Calculated properties

crystal, system, theory, remark, principal ¹¹⁹Sn hyperfine value (smallest in size) [MHz], principal ¹¹⁹Sn hyperfine value (middle in size) [MHz], principal ¹¹⁹Sn hyperfine value (largest in size) [MHz]
rutile tin dioxide, "antimony-zinc pair (Sb_Sn–Zn_Sn), charge 0, spin 1/2, about Cs symmetry, nucleus: Sn with 6 O at 1.99 to 2.16 Å, 2.16 Å from the atom with the most spin", HSE, the isotropic part lacks core polarization, 107, 112, 128